Simulation summary

ordered Zr0.25Hf0.75N (R-3m, no. 166), using the ZrTi3N4 cell parameters by GGA-PBE -> electronic density of states near the Fermi level (within about 0.2 eV) 0.262 states/eV per atom